Computed values

trigonal In₃BN₂P₂ (space group P3m1) by DFT (PBEsol) -> ΔHf 0.02 eV atom⁻¹
orthorhombic FeMnPtAu₅ (space group Pmm2) by MS-PBEl (remark: doubtful: it includes the strain energy of another functional's geometry) -> ΔHf -0.09 eV atom⁻¹
monoclinic Mg₃CdHf₄Ni₆ (space group Pm) by PET-OMat-S (machine-learned potential) -> ΔHf -0.22 eV atom⁻¹
monoclinic BiSb₃Te₆ (space group C2/m), ordered C2/m structure with 47% unlike-atom pairs by PET-OMat-S (machine-learned potential) -> ΔHf -0.02 eV atom⁻¹
tetragonal strontium thioaluminate (SrAl₂S₄) (space group I422) by MS2 (remark: doubtful: it includes the strain energy of another functional's geometry) -> ΔHf -1.63 eV atom⁻¹
orthorhombic Li₂CdGeSe₂Te₂ (space group Fmm2) by DFT (PBEsol) -> ΔHf -0.58 eV atom⁻¹
rhombohedral Hg₃Zn₂STe₄ (space group R3m) by r²SCAN+rVV10 -> ΔHf -0.28 eV atom⁻¹
Ba5SrLa2Cd8 (space group I4/mmm) by DFT (PBEsol) -> ΔHf -0.30 eV atom⁻¹